## NdCo2B2 in I4/mmm
r2SCAN meta-GGA results
states at the Fermi level: 0.36 per eV per atom

## orthorhombic Zr2GaGe3 in Amm2, #38
r2SCAN meta-GGA results
states at the Fermi level: 0.26 per eV per atom

## orthorhombic MgAu3 in Cmcm, #63
r2SCAN meta-GGA results
states at the Fermi level: 0.24 per eV per atom

## rhombohedral Sc4Co2Au in R-3m, #166
r2SCAN meta-GGA results
states at the Fermi level: 0.50 per eV per atom

## monoclinic CsCr5Te8 in C2/m, #12
r2SCAN+rVV10 results
states at the Fermi level: 0.21 per eV per atom

## orthorhombic SrRhPdAl5 in Imm2, #44
r2SCAN meta-GGA results
states at the Fermi level: 0.40 per eV per atom

## monoclinic Ba6AsSe2Br3 in C2/m, #12
r2SCAN+rVV10 results
states at the Fermi level: 0.34 per eV per atom

## monoclinic Sr3Mg4In2 in C2/m, #12
r2SCAN meta-GGA results
states at the Fermi level: 0.48 per eV per atom